Simulation summary

DFT-PBEsol run on monoclinic Sc2Co2Si (scandium cobalt silicide) in C2/c, No. 15 finished: bulk modulus B0 = 136 GPa
DFT (r2SCAN) run on AuAl in Pnma, (010) surface, 3.5 Å film finished: average nearest-neighbor distance = 2.469 Å, height difference between the highest and lowest nuclei in the film = 1.413 Å, min. internuclear distance = 2.469 Å
DFT (r2SCAN) run on triclinic MnVP2O8F2 in P-1, No. 2, neutral P vacancy defect, supercell size: 28 atoms (remark: doubtful) finished: total magnetic moment per cell = 3 μ_B, largest single-site spin moment (m_max) = 2.220 μ_B
r2SCAN-L run on A15 Nb3Pt in Pm-3n, Y substituting for Pt, 1 in 8 (remark: doubtful: it includes the strain energy of another functional's geometry) finished: ΔE_sub = 3.44 eV
hybrid DFT (HSE06) run on tetragonal Mn2AlSi (manganese aluminum silicide) in I4/mmm, No. 139, (100) face, film thickness 3.7 Å finished: workfunction = 4.15 eV
WC run on Ti8MoSi3C3 in Cmcm, far pair finished: N(E) within ~0.4 eV of EF = 0.577 states/eV per atom
DFT (r2SCAN) run on monoclinic Hf5TeSe7 in Cm, No. 8 finished: average distance d_avg from Te to the 3 nearest atoms = 2.820 Å, average distance d_avg from Se to the 3 nearest atoms = 2.693 Å
mBEEF run on monoclinic Fe3PtPd2Ni2 intermetallic in Cm, No. 8, neutral Ni vacancy defect, supercell size: 32 atoms finished: N(E) within ~0.4 eV of EF = 0.657 states/eV per atom, spin polarization ratio near the Fermi energy = -57.54 %, total magnetic moment per cell = 46.19 μ_B, largest single-site spin moment (m_max) = 3.279 μ_B
vdW-DF-cx run on triclinic ZnFePO5 in P-1, No. 2 finished: largest single-site spin moment (m_max) = 3.805 μ_B
hybrid DFT (HSE06) run on CoNiCu3, (11-20) film, about 7 Å thick, with Pt for the outermost Co finished: magnetization M = 0.47 μ_B/atom
vdW-DF2 run on hexagonal Ta3AlC2 (tantalum aluminum carbide) in P63/mmc, No. 194 finished: N(E) within ~0.4 eV of EF = 0.201 states/eV per atom
hybrid DFT (HSE06) run on monoclinic Au2Ag8In intermetallic in C2/m, No. 12, (001) face, film thickness 18.7 Å finished: N(E) within ~0.2 eV of EF = 0.230 states/eV per atom
DFT (r2SCAN) run on monoclinic Ni3AgSn2Bi intermetallic in Cm, No. 8, (010) face, film thickness 4.2 Å finished: surface energy σ = 0.87 J m-2
hybrid DFT (HSE06) run on Ag2MoBr6, neutral Ag-on-Mo antisite in a sheet, 36-atom cell finished: N(E) within ~0.4 eV of EF = 0.213 states/eV per atom, spin polarization ratio near the Fermi energy = 87.41 %, total magnetic moment per cell = 3 μ_B, largest single-site spin moment (m_max) = 1.863 μ_B
hybrid DFT (HSE06) run on tetragonal Ca5Mg4Al intermetallic in P4/mmm, No. 123, neutral Ca-on-Al antisite, supercell size: 40 atoms finished: N(E) within ~0.4 eV of EF = 0.621 states/eV per atom
rMS-RPBEl run on rhombohedral Ta2CrFe3 intermetallic in R-3m, No. 166, neutral Cr vacancy defect, supercell size: 24 atoms finished: N(E) within ~0.4 eV of EF = 0.988 states/eV per atom, spin polarization ratio near the Fermi energy = 9.44 %, total magnetic moment per cell = 22.08 μ_B, largest single-site spin moment (m_max) = 1.973 μ_B
DFT (r2SCAN) run on zircon-type ZrSiO4, Ag-for-Si substitution, 1 of 6 replaced finished: ΔE_sub = 12.68 eV
DFT (r2SCAN) run on MgHg2Se2S in P1 finished: mean atomic volume = 27.2 Å³ per atom
HSE06+D3(BJ) run on trigonal Hf3TiSe8 (hafnium titanium selenide) in P-3m1, No. 164, neutral Hf vacancy defect (site 2 of 2), supercell size: 36 atoms finished: calculated energy separation between the highest filled and lowest empty states = 0.000 eV
hybrid DFT (HSE06) run on ScIn2Hf4N7 in C2/m, Ge substituting for In, 1 in 4 finished: N(E) within ~0.4 eV of EF = 0.130 states/eV per atom
DFT (r2SCAN) run on 1T-titanium diselenide, Mg-for-Ti substitution, 1 of 9 replaced finished: N(E) within ~0.4 eV of EF = 0.260 states/eV per atom
N12 run on orthorhombic Mg5Rh6Bi intermetallic in Cmmm, No. 65, (010) face, film thickness 13.2 Å finished: N(E) within ~0.2 eV of EF = 0.463 states/eV per atom
hybrid DFT (HSE06) run on tetragonal Au4Cu intermetallic in I4/mmm, No. 139, (101) face, film thickness 8.5 Å finished: N(E) within ~0.2 eV of EF = 0.277 states/eV per atom
HSE06+D3(BJ) run on VPt2Se6 in P-31m finished: largest single-site spin moment (m_max) = 1.863 μ_B
DFT-PBEsol run on tetragonal LaTi2Rh2 intermetallic in I4/mmm, No. 139, (100) face, film thickness 8.5 Å finished: N(E) within ~0.2 eV of EF = 1.330 states/eV per atom
DFT (r2SCAN) run on orthorhombic NdRu2CP in Cmcm, No. 63 (remark: doubtful: it includes the strain energy of another functional's geometry) finished: enthalpy of formation = -0.76 eV/atom
HSEsol run on tetragonal PrTeCl in P4/nmm, No. 129 finished: largest single-site spin moment (m_max) = 1.923 μ_B
PET-OMat-S (machine-learned potential) run on monoclinic LiCa2Y3S6 (lithium calcium yttrium sulfide) in C2/m, No. 12 finished: Voigt–Reuss–Hill shear modulus = 42.17 GPa, Hill Young's modulus EH = 103.9 GPa, maximum phonon frequency at Γ (simulation cell) = 285.9 cm^-1, alloy formation enthalpy from the R-3m parent compounds CaYS2 and LiYS2 = -10.18 meV per atom, Hill-averaged Poisson ratio = 0.232, speed of sound (longitudinal, polycrystalline) = 5.870 km/s
hybrid DFT (HSE06) run on Ir2Si in Pnma, (001) surface, 15.3 Å film (remark: doubtful: it includes the strain energy of another functional's geometry) finished: surface energy σ = 2.33 J m-2
MACE-MPA-0 (machine-learned potential) run on monoclinic RhPt2Cu8 intermetallic in C2/m, No. 12, (100) face, film thickness 12.7 Å finished: surface energy σ = 1.72 J m-2
DFT (r2SCAN) run on L12 Fe3Ga, Bi-for-Ga substitution, 1 of 8 replaced finished: N(E) within ~0.4 eV of EF = 0.461 states/eV per atom, spin polarization ratio near the Fermi energy = -31.52 %, total magnetic moment per cell = 59.76 μ_B, largest single-site spin moment (m_max) = 2.660 μ_B
v2-sregTM run on orthorhombic MgLa2O4 (magnesium lanthanum oxide) in Cmce, No. 64, (110) face, film thickness 12.5 Å finished: ionization potential = 4.78 eV